DFT results

We ran r2SCAN+rVV10//rev-vdW-DF2 on SiF<sub>2</sub>N(CH<sub>3</sub>)<sub>2</sub> adsorbate on TaSi<sub>2</sub>(10-12), Si-terminated (remark: the same calculation in rev-vdW-DF2 missed its lab check) and found that its formation energy (against CH4(g), NH3(g), SiH4(g), HF(g) and H2(g)) is -2.82 eV.